Calculated properties

## MgAlB₄ (No. 71)
r²SCAN+D3(BJ) results
calculated Eg: 0.00 eV
measured: MgAlB4 (phase not stated): band gap 0 eV (a metal, no gap)

## Rb2NaZnF6 (I4/mmm), on the lattice of K2NaZnF6
PBEsol results
calculated Eg: 0.00 eV

## NbSi (No. 62)
OFR2 results
calculated Eg: 0.00 eV

## ScAgSe₂ (No. 160)
HSE06 results
calculated Eg: 1.73 eV

## In₃Al₂P₄Sb (No. 160), +1.5% (0001) biaxial strain
HSE06 results
calculated Eg: 0.31 eV

## VIr3 (Pmmn)
HSE06 results
calculated Eg: 0.00 eV

## TiMo₂TaSi₄ (No. 25), -3% uniaxial strain parallel to [010]
MS1 results
calculated Eg: 0.00 eV

## RbAgS (P63/mmc)
evGW@r²SCAN results
calculated Eg: 1.42 eV

## Al₄La (No. 139)
HSE06 results
calculated Eg: 0.00 eV

## Sr₂MnSnO₆ (No. 87)
LDA+U results
calculated Eg: 0.60 eV

## In₃Ga₂P₃Bi₂ (No. 160), in the unit cell of In₃Ga₂P₃Sb₂
HLE17 results
calculated Eg: 0.00 eV

## beta-beryllium monoxide, +3% (110) biaxial strain
r²SCAN results
calculated Eg: 7.52 eV
measured: unstrained BeO (P63mc): band gap 10.6 eV